| Compound | Space group | Case | Functional | Remark | Result |
|---|---|---|---|---|---|
| monoclinic hafnia | P21/c | vacant O lattice site, 3-fold O site, q = +2, 1e20 cm⁻³ defects, no phonon-carrier scattering, isotropic average | PBEsol (partly with r2SCAN force constants) + T-matrix and Boltzmann transport | the same calculation in r2SCAN missed its lab check on dopants that give free carriers; the defect's scattering is probably a little low; the host's anharmonic force constants fit less well than usual; a lower structure may have been missed; this charge state may not be the stable one | lattice thermal conductivity κL at 300 K for a boundary mean free path of 20 nm 4.62 W m⁻¹ K⁻¹; lattice thermal conductivity κL at 300 K for a boundary mean free path of 100 nm 6.94 W m⁻¹ K⁻¹; lattice thermal conductivity κL at 300 K for a boundary mean free path of 1000 nm 9.59 W m⁻¹ K⁻¹ |
| amorphous SiO2 with 4.1 OH per nm² | - | reaction O-H* + MoO2Cl2 → O-MoO2Cl* + HCl at a full inhibitor layer of butyl(dimethylamino)dimethylsilane (bound by SiMe2(nBu)(NMe2) + H* → SiC6H15* + C2H7N; 2.1 per nm²), less one molecule per cell,, 1.45 nm² cell, gas at 10 Pa | transition-state theory on HSE06-D3(BJ)//r2SCAN+rVV10 | not checked against measurements; one patch of a glass that a learned potential made; the slab has a lower form; with estimated vibrations | kB T² d ln k/dT for the reaction from the adsorbed state at 400 °C 0.67 eV; log10 of the forward rate constant from the adsorbed state (s⁻¹) at 400 °C 6.8; log kb (base 10, backward reaction, s⁻¹) at 400 °C 8.7; Ea,des of the gaseous product at 400 °C (Arrhenius) 0.37 eV; 400 °C desorption rate constant of the gaseous product, as log10(k/s⁻¹) 12.9; decadic logarithm of the reaction probability per incident molecule at 400 °C -4.8 |
| one Mn atom on free-standing monolayer 1H-WS2 with a vacancy of one W and three of its S neighbours (cut from the upper face) | - | - | RPBE on r2SCAN+rVV10 geometries | the same calculation in r2SCAN+rVV10 missed its lab check | binding energy at the most stable site, relative to the free atom (positive = bound) 4.35 eV; ΔE_min (ref. adatom on pristine sheet) -4.40 eV |
| wurtzite AlN with Be on 8.33% of the cation sites and Zr on 8.33% of the cation sites | - | stress-free, one quasi-random Al40Be4Zr4N48 cell, single domain | DFT (PBEsol) | not checked against measurements | piezoelectric coefficient e33 2.11 C/m²; piezoelectric coefficient e31 -0.69 C/m²; piezoelectric coefficient e15 -0.32 C/m²; piezoelectric modulus e31,f of a laterally clamped film -1.58 C/m² |
| pristine ruthenium (0001) substrate | - | C atom (in CH3; bonded to 3 H, and to 3 Ru of the surface) of reacted SiMe3(OEt) (split into C4H11OSi (on Ru) and CH3 (on Ru)), surface concentration Γ = 0.99 nm⁻² | r2SCAN on r2SCAN+rVV10 geometries | other products may be lower | ground-state partial charge on C from Bader analysis -0.42 e; atoms-in-molecules (AIM) charge on C with the core vacancy present and its charge counted -1.22 e; adsorbate's uptake of Bader electrons in response to core ionisation (overstates the charge transfer) 0.74 |
| one Bi adatom on free-standing monolayer h-BN with a four-atom hole (one N and its three neighbours) whose 6 rim atoms each carry one H | - | - | HSE06+rVV10 on r2SCAN+rVV10 geometries | the same calculation in r2SCAN+rVV10 missed its lab check | binding energy at the most stable site, relative to the free atom (positive = bound) 0.24 eV; energy of the transition state for crossing the sheet, with the free atom as zero 2.42 eV; ΔE_min (ref. adatom on pristine sheet) -0.06 eV; energy difference between the penetration transition state and an adatom on the pristine sheet, positive if the transition state is higher 2.60 eV |
| zinc blende ZnSe | F-43m | complex of a H interstitial defect and a H interstitial defect, energetically preferred configuration in each charge state | HSE06 hybrid DFT | not checked against measurements | lowest principal elastic dipole moment at charge 0 (positive sign: defect expands the lattice) 2.2 eV; P2 (q = 0), elastic dipole tensor eigenvalue with P1 ≤ P2 ≤ P3 (positive for expansion) 2.7 eV; maximum eigenvalue of the elastic dipole tensor Pij for q = 0 (positive = expansive) 2.7 eV |
| Ta(NtBu)(NEt2)3 adsorbed on a free monolayer of MoS2, with one top S in 16 missing | - | non-dissociative adsorption, θ = 0.72 nm⁻² | RPBE-D3//r2SCAN+rVV10 | not checked against measurements; the gap nearly closes, so it's sensitive to the cell and method | adsorption energy (negative if bound) -1.18 eV |
| an O vacancy near the interface of amorphous HfO2 on amorphous InGaZnO4 | - | 0.8 Å into the amorphous InGaZnO4 from interface 1, total charge +2, reaction: H in the O vacancy + H on a nearby anion → the vacancy + H2 | r2SCAN + harmonic transition-state theory | one path at one site in one model; only H's modes are counted; no tunnelling; not checked against measurements | H/D KIE for the forward step at 125 °C 4.0; H/D KIE for the forward step at 400 °C 2.4; kr,H/kr,D at 125 °C 2.4; kr,H/kr,D at 400 °C 2.1 |
| gaseous FeCpCl(CO)2 | - | name: dicarbonylchloro(cyclopentadienyl)iron | binary-encounter-Bethe (BEB) theory on Hartree-Fock orbitals with an ωB97M-V threshold | not checked against measurements; Hartree-Fock's electronic state may differ from DFT's | kiz (Maxwellian, Te = 2 eV) 1e-15 m³/s; kiz (Maxwellian, Te = 3 eV) 5.9e-15 m³/s; kiz (Maxwellian, Te = 5 eV) 3.1e-14 m³/s; kiz (Maxwellian, Te = 10 eV) 1.5e-13 m³/s |
| RhH(CO)4(ads) on Rh(111) | - | - | rev-vdW-DF2 | a bond is so stretched that an adsorbate may be little more than its pieces; some starts fell apart, so it may be short-lived | shortest rhodium-rhodium bond from adsorbate to surface 2.70 Å; d_min(C–Rh), adsorbate C to surface Rh 1.98 Å; d_min(H–Rh), adsorbate H to surface Rh 1.78 Å; r_max(Rh–C), adsorbate-internal bonds 2.09 Å; r_max(C–O), adsorbate-internal bonds 1.18 Å |
| second transition state in the aqueous oxidation of the Ge-H bond of GeH(GeH3)(OH)-H (a cluster model of germanium) by HO2⁻ | - | 3 further explicit waters, etchant at 1 mol/L, multistep oxidation; at this point: H-O forms, Ge-H breaks and O-O breaks | ωB97M-V/SMD//B3LYP-D4 | probably too high, as this functional overestimates saddles with a long O-O bond | Ge–H(leaving group) Wiberg bond index 0.59; IAO-derived charge of the germanium center 0.81 e; net atomic charge of the leaving H from IAO population analysis -0.03 e |
| a-Ta2O5 (4.7 OH/nm²) | - | butylphosphonic acid adsorbed, lateral cell area: 1.27 nm² | transition-state theory on optB88-vdW//r2SCAN+rVV10 | not checked against measurements; one patch of a glass that a learned potential made; the slab has a lower form | Arrhenius activation energy of molecular desorption at 250 °C 2.19 eV; lg(k_des/s⁻¹), molecular desorption, T = 150 °C -5.0; lg(k_des/s⁻¹), molecular desorption, T = 250 °C 0.0; lg(k_des/s⁻¹), molecular desorption, T = 350 °C 3.3; lg(k_des/s⁻¹), molecular desorption, T = 450 °C 5.8 |
| interstitial titanium within the layer of free-standing single-layer 2H-WSe2 | - | - | HSE06 hybrid DFT | - | most stable charge state for EF at midgap 0.00 e; upper end of the range of stable charges 1 e; lower end of the range of stable charges -1 e |
| pristine (111) facet of Au | - | ordered monolayer of the thiol C11H24S (R-SH → RS* + ½ H2, R = undecyl) | optB88-vdW on rev-vdW-DF2 geometries | not checked against measurements; without the metal adatoms that real thiolates bind; without the herringbone reconstruction; a small difference, which magnifies errors | differential reaction energy per molecule from 3.92 to 4.58 molecules/nm² (negative = favorable) -2.0 eV; differential reaction energy per molecule from 4.58 to 5.49 molecules/nm² (negative = favorable) -0.8 eV |
| gaseous TaO2⁺ | - | singlet, cation of: tantalum dioxide | ωB97X-D3(BJ) | - | harm. freq. (mode 1/3, ascending) 379 cm^-1; harm. freq. (mode 2/3, ascending) 1030 cm^-1; harm. freq. (mode 3/3, ascending) 1099 cm^-1 |
| aqueous Al(OH)2(H2O)-SbH2 + HCl reaction (Al–Sb cleavage, AlSb cluster model) | - | direct mechanism without adduct formation, not the lowest-energy route found, 3 extra explicit waters, 1 mol L⁻¹ pre-associated etchant | ωB97M-V/C-PCM//B3LYP-D4 | this method missed its lab check; the metal has fewer neighbors than in many solids, so may react far more easily than its film; the metal may hold too few waters; ωB97M-V's barriers on metals are below measured ones | activation free energy at 25 °C (largest rise from the reactants or any earlier minimum) 69.7 kJ mol⁻¹ |
| zinc blende indium(III) phosphide | - | Te-on-P substitution, charge +1, defect conc. 1E20 cm-3, w/o free-carrier scattering | PBEsol (partly with r2SCAN force constants) + T-matrix and Boltzmann transport | the same calculation in r2SCAN missed its lab check on dopants that give free carriers | mean rate of pure mass-difference scattering of phonons by defects at 0.5 THz 0.045 ns⁻¹; mean rate of pure mass-difference scattering of phonons by defects at 1 THz 1.4 ns⁻¹; mean rate of pure mass-difference scattering of phonons by defects at 1.5 THz 24 ns⁻¹; mean rate of pure mass-difference scattering of phonons by defects at 2 THz 12 ns⁻¹; mean rate of pure mass-difference scattering of phonons by defects at 3 THz 2.3 ns⁻¹ |
| the gas-phase reaction GaMe2(OH) → GaMe(OH) + Me | - | - | ωB97M-V//PBE0-D3(BJ) | not checked against measurements | bond-breaking enthalpy at 298 K 311.4 kJ mol⁻¹; ΔrG (298 K, 1 bar) 266 kJ mol⁻¹; ΔrG (500 K, 1 bar) 233 kJ mol⁻¹; ΔrG (700 K, 1 bar) 201 kJ mol⁻¹ |
| aq. HO2⁻ oxidation of Ge(OH)3-SiH3 (Ge-Si bond, cluster model for SiGe) | - | explicit solvation by 3 extra H2O, etchant conc. 1 M, nonconcerted oxidation, alternate mechanism to the lowest found | ωB97M-V/SMD//B3LYP-D4 | this method missed its lab check; ωB97M-V's barriers for Ge and SiGe are far above those from measured etch rates | activation free energy at 25 °C (largest rise from the reactants or any earlier minimum) 82.2 kJ mol⁻¹ |
| gas-phase reaction TaF3(OH)2 → TaF2(OH)2 + F | - | - | a collision-limit estimate on CCSD(T)//PBE0-D3(BJ) | not checked against measurements | upper-limit estimate of log10(k∞ / s⁻¹) at T = 200 °C -48.0; upper-limit estimate of log10(k∞ / s⁻¹) at T = 300 °C -36.6; upper-limit estimate of log10(k∞ / s⁻¹) at T = 400 °C -28.6 |
| clean (111) surface of copper | - | reaction Mo(NtBu)2(NMe2)2 → Mo(NtBu)(NMe2)2* + NtBu* (Mo(NtBu)2(NMe2)2 = bis(tert-butylimido)bis(dimethylamido)molybdenum), 1.48 nm² supercell, gas pressure 10 Pa | transition-state theory on r2SCAN+rVV10 | this method missed its lab check on sticking probabilities; the product can fall back, so it assumes a further step that takes 1 s; with estimated vibrations | log10 of the site-normalized net reaction rate in s⁻¹ at 150 °C, with competing channels neglected 0.3; log10 of the site-normalized net reaction rate in s⁻¹ at 250 °C, with competing channels neglected 2.4; log10 of the site-normalized net reaction rate in s⁻¹ at 350 °C, with competing channels neglected 0.7; log10 of the site-normalized net reaction rate in s⁻¹ at 450 °C, with competing channels neglected -1.6 |
| lutetium-doped wurtzite AlN (25% of cation sites) | - | zero stress, one Al36Lu12N48 special quasirandom structure (SQS), single-domain | r2SCAN meta-GGA | the same calculation in r2SCAN+rVV10 missed its lab check | d33 11.9 pm/V; d31 -4.8 pm/V; d15 -3.1 pm/V; d33,f piezo coefficient of a clamped thin film (c-axis direction) 7.43 pm/V |
| non-crystalline In–Ga–Zn oxide with [In]:[Ga]:[Zn] = 2:3:1 | - | In atom (bonded to 6 O; 2.73 Å from the defect) at interstitial H (charge +1; as a hydroxyl; nearest metals Ga at 2.4 Å, Ga at 2.7 Å, In at 2.7 Å, Zn at 2.8 Å and Ga at 2.9 Å) | r2SCAN meta-GGA | such values missed their lab check, which had only other elements; a learned potential made the glass | ¹¹⁵In quadrupole coupling C_Q (eQV_zz/h) 152 MHz; electric field gradient asymmetry parameter 0.13 |
| electron ionization of gaseous ZrF with loss of a neutral fluorine atom to leave Zr⁺ + 2e⁻ | - | - | r2SCAN-D4//ωB97X-D3(BJ) | not checked against measurements; a ground state's spin is unsure; an atom's spin-orbit lowering may be too small | 0 K thermochemical limit for the reaction 12.85 eV |
| otherwise uncovered (10-10) surface of GaN | - | reaction In(CH3)2* → InCH3* + CH3* (decomposition of an adsorbed fragment; the group's CH3 moves to a surface Ga atom that is three or more bonds from its site, and its In atom bonds to a surface N atom that is two bonds from its site) at two bonded surface atoms (Ga-H and N-In(CH3)2), 1.32 nm² slab cell | r2SCAN+rVV10 | the surface rearranged as it relaxed | R(C-Ga) in the transition-state geometry, new bond 2.45 Å; R(In-N) in the transition-state geometry, new bond 2.26 Å; d(In–C) at the TS (bond cleaved) 2.27 Å; lower-bound estimate of the transition structure's imaginary frequency 87 cm^-1 |
| gadolinium-doped wurtzite Al0.67Sc0.33N (8.33% of cation sites) | - | zero stress, one Al28Sc16Gd4N48 special quasirandom structure (SQS), single-domain | r2SCAN+rVV10 | not checked against measurements | stiffness coefficient C11 273 GPa; stiffness coefficient C12 146 GPa; stiffness coefficient C13 131 GPa; stiffness coefficient C33 201 GPa; stiffness coefficient C44 92 GPa |
| the gas-phase dissociative electron attachment e⁻ + SiPhCl3 → SiCl3 + Ph⁻ | - | - | B2GP-PLYP-D3(BJ)//ωB97X-D3(BJ) | not checked against measurements | 0 K thermochemical limit for the reaction 3.37 eV |
| gas-phase reaction P(OiPr)3 + NH3 → P(NH2)(OiPr)2 + iPrOH | - | - | transition-state theory on ωB97M-V//PBE0-D3(BJ) | not checked against measurements; the barrier from the reactants' complex may be much higher | log10 of the effective first-order rate constant in s⁻¹ for 100 Pa of coreactant at 200 °C -21.8; log10 of the effective first-order rate constant in s⁻¹ for 100 Pa of coreactant at 300 °C -17.7; log10 of the effective first-order rate constant in s⁻¹ for 100 Pa of coreactant at 400 °C -14.7 |
| 2-atom copper nucleus on the surface of monolayer MoSe2 | - | not reacted with the substrate | r2SCAN+rVV10 | this method missed its lab check | energy of the heaped or upright form less the flat-lying form 0.01 eV |
| diethylzinc (DEZ) adsorbed on a bare Ti(0001) slab | - | non-dissociative adsorption, θ = 0.84 nm⁻² | r2SCAN+rVV10 | the slab's magnetism is unchecked; the slab's magnetism is probably much exaggerated; at best metastable, as a reacted form is lower in r2SCAN+rVV10 | d_min(Zn_ads-Ti_surf) 2.70 Å; d_min(C_ads-Ti_surf) 2.05 Å; d_min(H_ads-Ti_surf) 1.99 Å; largest change in d(Zn–C) from the free to the adsorbed molecule 0.291 Å; largest change in d(C–H) from the free to the adsorbed molecule 0.053 Å; largest change in d(C–C) from the free to the adsorbed molecule -0.024 Å |
| non-crystalline In–Ga–Zn oxide with [In]:[Ga]:[Zn] = 2:1:2 | - | In atom (neighbours O at 2.06, 2.16, 2.17, 2.26, 2.32 and 2.55 Å; nearest metal Zn at 3.23 Å; 5.55 Å from the defect) at an O vacancy (charge +1; the missing O was bonded to 1 In, 1 Ga and 1 Zn; nearest metals In at 2.1 Å, Zn at 2.2 Å, Ga at 2.5 Å, Zn at 3.4 Å and Zn at 3.5 Å) | LAK on r2SCAN geometries | a learned potential made the glass; it may ionize in a larger cell; this form is never the stable one in HSE06 | integrated s spin density within the atom's PAW sphere 0.003 electrons; p-orbital spin population in the atom's PAW sphere 0.001 electrons; d-orbital spin population in the atom's PAW sphere 0.001 electrons |